* the reaction Ir(EtCp)(chd)(g) + 13/2 N2H4(g) → Ir(s) + 13 HCN(g) + 15 H2(g), chd: 1,3-cyclohexadiene: rev-vdW-DF2 (remark: this method missed its lab check, putting depositions too far uphill) electronic energy of reaction 15.22 eV, reaction free energy ΔG(T = 200 °C, pi = 1 bar for each gas) -2.81 eV, reaction free energy ΔG(T = 300 °C, pi = 1 bar for each gas) -5.70 eV, reaction free energy ΔG(T = 400 °C, pi = 1 bar for each gas) -8.63 eV
* monoclinic indium gallium zinc oxide (InGaZnO4) (#10), Mn substituting for Ga, Ga and Zn ordered in rows, charge +1, spin 3/2, about Cs symmetry, nucleus: In with 6 O at 2.13 to 2.26 Å, 3.62 Å from the atom with the most spin, mean of 2 alike: DFT-HSE06 (remark: the isotropic part lacks core polarization) A(¹¹⁵In) principal value (smallest in magnitude) 8.22 MHz, intermediate-magnitude principal value of the ¹¹⁵In hyperfine tensor 8.30 MHz, A(¹¹⁵In) principal value (largest in magnitude) 11.0 MHz
* reaction between surface-bound AlBr and H that leaves Al and HBr adsorbed on an Al3Ta(110) surface terminated by aluminum: harmonic transition-state theory on RPBE//rev-vdW-DF2 (remark: the surface itself rearranges; only an estimate, as no saddle converged) 200 °C forward rate constant per site at unit coverages, log10(k/s⁻¹) 3.5, 300 °C forward rate constant per site at unit coverages, log10(k/s⁻¹) 5.5, 400 °C forward rate constant per site at unit coverages, log10(k/s⁻¹) 6.8
* a-In–Ga–Zn–O with cation ratio In:Ga:Zn = 2:1:2, O atom (of a hydroxyl; neighbours Ga at 1.91 Å (which has 4 O), Zn at 2.08 Å (5 O), In at 2.57 Å (6 O); H at 0.997 Å; 1.0 Å from the defect) at interstitial H (charge +1; as a hydroxyl; nearest metals Ga at 2.3 Å, Ga at 2.5 Å, Zn at 2.7 Å, Ga at 3.3 Å and In at 3.3 Å), 1 eV broadening, energy scale calibrated to ZnO's measured peak: LAK with a full core hole on r²SCAN geometries (remark: not checked against measurements; a learned potential made the glass; includes a lasting rearrangement of the glass) X-ray absorption cross-section σ at O K-edge peak 1 of 2 1.32 Mb, cross section at the 2nd of 2 maxima in the O K-edge NEXAFS 0.49 Mb
* C2H2* → 2 CH* on Si-terminated Mo5Si3(110): rev-vdW-DF2 r‡(C–C), breaking bond 1.96 Å, imaginary frequency of the transition state (magnitude, rigid slab) 529 cm⁻¹, transition-state net Bader charge of the adsorbate -1.99 e, zero-point energy correction to the forward activation energy -0.10 eV
* alpha-aluminum(III) oxide (#167), Ni substituting for Al, charge +1, atom: Ni with 6 O at 1.88 to 1.90 Å, part of the defect: r²SCAN ΔSCF (remark: such values missed their lab check, which had only other elements) initial-state contribution to the Ni 2p core-level shift relative to interstitial Ni in charge state 0 9.29 eV
* tetragonal Zr2Sb (#139), r2SCAN structure: r²SCAN + spin-orbit coupling + Boltzmann transport with a constant relaxation time (remark: the same calculation in r2SCAN missed its lab check on Hall coefficients for a constant mean free path; so anisotropic that a polycrystal's value can lie far from the mean) ordinary Hall coefficient R0 at 295 K in a weak field parallel to a (negative for electron-like carriers) 8.62 ×10⁻¹⁰ m³/C, ordinary weak-field Hall coefficient at 295 K with the field along the c axis (negative for electron-like carriers) 0.440 ×10⁻¹⁰ m³/C, ordinary RH at 295 K (low-field limit, directional average, negative if electron-like) 5.90 ×10⁻¹⁰ m³/C
* CH2CCH2 + O → CH2CCH + OH reaction with all species adsorbed on Mo(111): RPBE//rev-vdW-DF2 (remark: not checked against measurements) reaction energy with each species adsorbed separately -0.16 eV
* a-HfO2 (6.7 OH/nm²), reaction [C6H5S]* + HfCp(NMe2)3 → NMe2* + [C6H5S]Hf(C5H5)(NMe2)2 (HfCp(NMe2)3 = (cyclopentadienyl)tris(dimethylamido)hafnium) at a full inhibitor layer of benzenethiol (bound by PhSH + OH* → C6H5S* + H2O; 4.2 per nm²), less one molecule per cell,, 1.19 nm² cell, gas at 10 Pa: transition-state theory on r²SCAN+rVV10 (remark: not checked against measurements; from a constrained structure, not a true saddle; one patch of a glass that a learned potential made; with estimated vibrations) log₁₀ of the net reaction rate per surface site (s⁻¹) at 150 °C, side reactions ignored -16.7, log₁₀ of the net reaction rate per surface site (s⁻¹) at 250 °C, side reactions ignored -14.9, log₁₀ of the net reaction rate per surface site (s⁻¹) at 350 °C, side reactions ignored -13.7
* gas-phase oxygen transfer Ir(C2H4)Cp + N2O → IrO(C2H4)Cp + N2: PW6B95-D3(BJ)//ωB97X-D3(BJ) (remark: the same calculation in ωB97M-V missed its lab check on activation energies; spin-contaminated) Δ‡H at 298 K (singlet PES, referenced to separated reactants) 33.5 kJ/mol
* a-SiO2 (4.1 OH/nm²), reaction O-H* + AlMe2(OiPr) → O-AlMe(OiPr)* + CH4 (AlMe2(OiPr) = isopropoxodimethylaluminium) at a full inhibitor layer of acetic acid (bound by AcOH + OH* → C2H3O2* + H2O; 3.4 per nm²), 1.45 nm² cell: rev-vdW-DF2//r²SCAN+rVV10 (remark: not checked against measurements; one patch of a glass that a learned potential made; the slab has a lower form) ΔEr for forming the adsorbed products from the non-interacting reactants -2.37 eV
* ligand redistribution In(CH3)3(g) + SiH2Cl2(g) → In(CH3)2Cl(g) + SiH2ClCH3(g): ωB97M-V//ωB97X-D3(BJ) (remark: not checked against measurements) Δ‡H at 298 K (singlet PES, referenced to separated reactants) 69.4 kJ/mol
* regular Si-Si bond near the Si(001)/SiO2 interface (nitrided SiO2), 1.2 Å into the Si from interface 1, at a site bonded to 1 N + 3 Si: HISS (remark: one site in one model; shallow levels aren't counted) stable charge state throughout the Si band gap 0.00 e
* interstitial oxygen in amorphous indium gallium zinc oxide (In:Ga:Zn = 10:1:1), at a site where it rests at charge 0 as a peroxide ion, with O bonded to Ga at 1.87 Å, In at 2.24 Å, and O bonded to In at 2.21 Å, In at 2.30 Å: DD-PBE0 (remark: a learned potential made the glass; not checked against measurements, and a related check on crystals missed; a single hole may be bound too weakly; one site in one model) effective U of the defect -1.45 eV
* Si(100)-(2×1):H with one H per dimer atom, etch step (*Si)2(*SiH)Si(OH) + H2O(g) → (*Si)(*SiH)Si(OH)2 + *SiH (H2O breaking the Si-Si back bond), 1.18 nm² cell: RPBE//r²SCAN+rVV10 (remark: not checked against measurements) adsorption energy of the pre-reaction complex (negative if exothermic) -0.14 eV, reaction energy from separated reactants to product 0.20 eV, net energy change from non-interacting reactants to product at the preferred site among those tested 0.16 eV
* V_O near the a-Al2O3/a-InGaZn4O7 interface, 0.2 Å into the amorphous InGaZn4O7 from interface 2, at a site bonded to 1 Al + 1 In + 1 Zn: HISS (remark: one site in one model; the glass itself may hold the carrier; a lower structure may be missing; the same calculation in HSE06 missed its lab check) (+2/0) charge transition level above the VBM of amorphous InGaZn4O7 2.88 eV
* rock salt AlN with Sc on 45.8% of the cation sites, stress-free, one quasi-random Al26Sc22N48 cell: DFT-PBEsol a-axis lattice parameter 4.266 Å
* clean W(110) surface, MoF6 adsorbed on a full inhibitor layer of 3-hexyne (bound by hexyne → C6H9* + ½ H2; 3.4 per nm²), 1.48 nm² cell, gas at 10 Pa: transition-state theory on r²SCAN+rVV10 (remark: not checked against measurements; each molecule is taken to wait as the bound ion; the adsorbed precursor is ionized, so this holds only at about one per cell; with estimated vibrations) log10(equilibrium coverage) of the molecularly adsorbed species at 400 °C, as a fraction of sites and with reactions neglected -2.3
* sublimation Ga2(C7H10F6NO2)2(Me)4(s) → Ga2(C7H10F6NO2)2(Me)4(g) (C7H10F6NO2 has SMILES COCCNCC([O-])(C(F)(F)F)C(F)(F)F), molecular crystal, space group P21/c, 2 formula units per primitive cell, hypothetical packing copied from the In analogue: rev-vdW-DF2 (remark: this method missed its lab check on differences between like compounds; the molecule's bonds changed as the crystal relaxed, so its structure may be wrong; the molecule's bonding changes as it leaves the crystal; this functional's sublimation energies depend on the pseudopotentials) static sublimation energy without vibrational contributions 172.1 kJ/mol, enthalpy of sublimation at 298 K, estimated as the static sublimation energy minus 2RT 167.2 kJ/mol, static sublimation energy without molecular relaxation 181.7 kJ/mol, energy of the gas-phase optimised molecule relative to the isolated molecule in its crystal conformation -9.6 kJ/mol
* aqueous [HfF4(OH)2]²⁻ ion, octahedral, singlet: ωB97M-V/SMD//B3LYP-D4 with 12 explicit outer waters total intrinsic atomic orbital (IAO) charge on the outer waters -0.46 e
* gallium monophosphide (GaP), Ga self-interstitial, charge 0, spin 1/2, about Cs symmetry, nucleus: P with 4 Ga at 2.30 to 2.38 Å, 2.3 Å from the atom with the most spin: DD-PBE0 on HSE06 geometries (remark: this charge is never the stable one; the state is in doubt) atomic spin population (Voronoi partitioning) 0.062 electrons
* the gas-phase dissociative ionization e⁻ + SiF3(NHtBu) → SiF2(NHtBu) + F⁺ + 2 e⁻: ωB97M-V//ωB97X-D3(BJ) (remark: not checked against measurements) thermochemical onset at 0 K 24.49 eV
* wurtzite AlN doped with 16.7% Gd on the cation sites, (0001) film at 0% biaxial strain, one quasi-random Al40Gd8N48 cell, single domain: r²SCAN+rVV10 clamped-ion piezoelectric stress constant e33 -0.54 C/m2, ionic contribution to the piezoelectric coefficient e33 2.12 C/m2, C33 (clamped-ion) 410 GPa
* isolated system of one neutral vanadium atom and one neutral tantalum atom, lowest electronic state found, spin-unrestricted: scalar-relativistic CCSD(T) (remark: less sure, as one determinant describes the pair poorly; unlike r2SCAN's) net number of unpaired spins at a separation of 1.8 Å 2